Calculated properties

compound & symmetry & system & theory & remark & result \\
\hline
VNbCSn & P$\bar{6}$m2, hexagonal & - & MS-B86bl & - & electronic DOS in a window of about ±0.2 eV centered on the Fermi energy 0.564 states/eV per atom \\
Hf$_2$SnSSe$_5$ & P3m1, trigonal & ε_[11$\bar{2}$0] = +2.4%, uniaxial & r2SCAN+D3(BJ) & - & average Poisson strain -0.510 % \\
Ca$_4$N$_2$HI & R$\bar{3}$m, rhombohedral & - & DFT-r2SCAN & - & lattice parameter a 3.698 Å; c-axis lattice parameter 39.16 Å; calculated density 3.397 g cm⁻³; mean distance to the closest neighbouring atom 2.585 Å \\
MoAlOCl$_4$ & C2/m, monoclinic & - & DFT-HSE06 & doubtful: it includes the strain energy of another functional's geometry & enthalpy of formation -1.19 eV/atom \\
Ti$_6$Ni$_4$InGa & I4/mmm, tetragonal & - & DFT (LDA) & doubtful: it includes the strain energy of another functional's geometry & energy of mixing ΔE$_{mix}$ (reference states: Ti$_3$Ni$_2$Ga and Ti$_3$Ni$_2$In, both in space group P4/mmm) 10.90 meV/atom \\
TaRu$_5$Al$_4$ & P4/mmm, tetragonal & - & HSEsol & - & average volume per atom 13.5 Å³/atom \\
LiThNSe & R-3m & +4.5% shear strain between [11-20] and [1-100] & DFT-r2SCAN & without LO-TO splitting & highest-frequency Γ mode without LO–TO splitting 567 cm-1 \\
In$_2$GaAsSb$_2$ & P$\bar{4}$m2, tetragonal & pressure: 4 GPa & DFT-HSE06 & - & average volume per atom 28.8 Å³/atom \\
SiGe & P$\bar{6}$m2, hexagonal & - & rSCAN & - & enthalpy of formation 0.03 eV/atom \\
ZrTaB$_4$ & P6/mmm, hexagonal & superlattice with a 2 + 2 repeat & DFT-PBEsol & - & average volume per atom 9.5 Å³/atom \\
Ta$_5$Ge & Cmmm, orthorhombic & fixed Ta$_5$Sn cell & DFT-r2SCAN & - & lowest optical phonon frequency at Γ (imaginary shown as negative) 39.11 cm-1 \\
SrCa$_2$F$_6$ & P$\bar{3}$1m, trigonal & ε$_{biax}$ = +1.6% in the (0001) plane, all other strains zero & DFT-r2SCAN & - & energy relative to the unstrained structure 4.114 meV/atom; mean in-plane normal stress in the tension-positive convention 2.373 GPa \\
B4PAsSb2 & R3m & - & HISS & - & computed minimum vertical band gap 2.091 eV \\
strontium aluminum niobate & Fm$\bar{3}$m, cubic & (111) in-plane biaxial strain of +3% & PET-OMAD-S (machine-learned potential) & - & energy relative to the unstrained structure 22.58 meV/atom; mean in-plane normal stress in the tension-positive convention 9.891 GPa \\
CuAl2Se3Cl & Cm & - & DFT-PBEsol & - & lowest optical phonon frequency at Γ (imaginary shown as negative) 53.47 cm-1 \\
C2H3AgClN & P21/m & at 3 GPa & HSE06+D3(BJ) & - & computed electronic band gap 4.24 eV \\